DFT results

r2SCAN meta-GGA gives hexagonal LaLi3Al2 (P6/mmm) (+1% uniaxial strain along [11-20]) a calculated VBM–CBM gap of 0.00 eV.
PBEsol+DMFT gives orthorhombic FeCoPtPd (Pmmm) a max. long-lived d moment (PM state) of 2.749 μB and a largest instantaneous d-electron local moment of 2.922 μB.
PET-OMat-S (machine-learned potential) predicts that Zr2InN (P63/mmc) (+2.25% shear strain between [0001] and [1-100]) has a strain energy of 1.938 meV/atom and a shear component of the stress tensor of 1.597 GPa.
PET-OMat-S (machine-learned potential) predicts that monoclinic BaGe2O5 (C2/m) has a GH of 53.46 GPa, a Young's modulus (Voigt–Reuss–Hill average) of 136.6 GPa, a ν (Hill average) of 0.278, a polycrystalline longitudinal elastic wave velocity vl of 5.481 km s⁻¹, a transverse wave speed cT in a polycrystalline solid of 3.041 km s⁻¹ and a Debye characteristic temperature from elastic data of 428.7 K.
HSE06+D3(BJ) predicts that triclinic C14H12N2S4 (P-1) has a calculated minimum direct band gap of 1.607 eV and a directional harmonic mean hole mass ⟨1/mh*⟩⁻¹ of 4.073 m₀.
SG4 predicts that orthorhombic YBO2Se (Cmc2_1) (+2.4% uniaxial strain along [010]) (remark: doubtful) has a directional harmonic mean hole mass ⟨1/mh*⟩⁻¹ of 0.663 m₀.
DFT-LDA gives TaMoSSe3 (P-3m1) (at 8 GPa) a density of states within about 0.4 eV of the Fermi energy of 0.380 states/eV per atom.
HSE06+D3(BJ) gives monoclinic HfZrSnS3Se3 (Cm) (remark: doubtful) a k at 589 nm of 0.450.
r2SCAN meta-GGA predicts that tetragonal Fe4Co4N (I4/mmm) has a density of states within about 0.2 eV of the Fermi energy of 0.479 states/eV per atom, a spin polarization ratio near the Fermi energy of -38.71 % and a maximum atom-resolved spin moment of 2.845 μB.
PET-MAD-S 1.6+D3(BJ) (machine-learned potential) gives C4H12P10S8 (P-1) (at 1 GPa) (remark: doubtful: it relaxed to a cell whose proportions differ from the given one's by over 8%) a minimum optical phonon frequency ω_min at the Γ point (imaginary modes negative) of 52.86 1/cm.
HSE06 hybrid DFT gives cubic MnRhTe (F-43m) (remark: doubtful: it includes the strain energy of another functional's geometry) an E_form of -0.61 eV per atom.
DFT (PBEsol) predicts that orthorhombic BaSr5ZrO8 (Immm) (remark: doubtful) has a directional harmonic mean hole mass ⟨1/mh*⟩⁻¹ of 1.003 m₀.
DFT (PBEsol) gives Ba2Au2Zn (C2/m) (+0.8% biaxial strain in the (001) plane) a density of states within about 0.2 eV of the Fermi energy of 0.663 states/eV per atom, a strain energy of 0.555 meV/atom and an average in-plane normal stress (+ tensile, − compressive) of 0.419 GPa.
rev-vdW-DF2 predicts that trigonal Sn3S2Se4 (P3m1) has a cell volume per atom of 25.2 Å3/atom.
DFT-LDA gives orthorhombic MoO3 (Cmcm) (-0.8% biaxial strain in the (100) plane) a strain energy of 1.155 meV/atom and an average in-plane normal stress (+ tensile, − compressive) of -1.946 GPa.
rev-vdW-DF2 gives trigonal In2GaSe2S (P3m1) (at 1.5 GPa) an electron effective mass of 0.07 m₀.
r2SCAN meta-GGA gives tetragonal TiCo3Al2 (P4/mmm) (remark: doubtful) an E_form of -0.51 eV per atom.
TM predicts that tetragonal TaAgGa2 (P4/mmm) has an E_form of -0.12 eV per atom.
WC gives tetragonal Ag2AlGaS4 (I-42m) an electron effective mass of 0.17 m₀.
mBEEF gives monoclinic Cu2GaAlTe2Se2 (C2) a calculated minimum direct band gap of 0.891 eV.
HSE06 hybrid DFT gives monoclinic Cd3Hg3SSe5 (Cm) a ρ_calc of 6.585 g cm⁻³, a mean nearest-neighbour distance of 2.632 Å, an a of 22.50 Å, a b lattice parameter of 4.331 Å, a c of 7.070 Å and a conventional-cell β of 90.02 °.
DFT-LDA predicts that tetragonal MgCN2 (I-42d) has a cell volume per atom of 13.2 Å3/atom.
r2SCAN meta-GGA predicts that tetragonal Sc5Ru4In (P4/mmm) has a cell volume per atom of 17.5 Å3/atom.
mBEEF predicts that orthorhombic BaRuN3 (Pmc2_1) has a cell volume per atom of 18.9 Å3/atom.